Na₂SrSnCl₆ in R3, K_Na (site 1 of 2), 1 in 8 / SevenNet-0 (machine-learned potential) / substitution energy E_sub: -0.24 eV